DFT results

Within r²SCAN+rVV10, SnRa3Si3Se (Cm, monoclinic) is found to have a formation enthalpy of -0.9 eV per atom.